First-principles data

crystal, symmetry, theory, remark, net magnetic moment [μB/atom]
BaIn2Ge6As2, R-3m, DFT (r2SCAN), -, 0.00
Ra2PtO2, No. 139, DFT (r2SCAN), -, 0.00
V(AsO4)F, No. 62, r2SCAN+U+rVV10, -, 0.14
La2ZnNiS6, No. 4, r2SCAN+rVV10, -, 0.00
SrTiCu, I4/mmm, DFT (r2SCAN), -, 0.05
C5N4, No. 161, r2SCAN+rVV10, -, 0.00
CoTi2Te5, No. 12, r2SCAN+rVV10, the magnetic order is undecided, 0.06
BiMg3O5, No. 2, r2SCAN+rVV10, -, 0.00
Ti2NbAl, Pm, DFT (r2SCAN), -, 0.00
Rb5Li5CdMn4Se10, No. 8, r2SCAN+rVV10, -, 0.00
MnFe6(PO4)8, No. 1, r2SCAN+U, -, 0.00
YIn3O6, No. 73, DFT (r2SCAN), -, 0.00
TeO2F, No. 44, DFT (r2SCAN), -, 0.00
FeGa2Te5, No. 166, r2SCAN+rVV10, -, 0.00
Cu2Mg3O5, No. 12, r2SCAN+U, -, 0.00
LaHfSbO6, P2/c, r2SCAN+rVV10, -, 0.00
BiRuO3, No. 9, DFT (r2SCAN), -, 0.20
Cu6ZnSn, No. 225, DFT (r2SCAN), -, 0.00
NaAgF4, No. 140, DFT (r2SCAN), -, 0.00
VO(AsO4) (vanadyl arsenate), No. 85, r2SCAN+rVV10, -, 0.00
Mg5B2, No. 47, DFT (r2SCAN), -, 0.00
CaGeO4, No. 19, DFT (r2SCAN), the magnetic order is undecided, 0.00
Sr2TiSiO6, No. 225, DFT (r2SCAN), -, 0.00
Ba2RuO6, No. 12, DFT (r2SCAN), the magnetic order is undecided, 0.29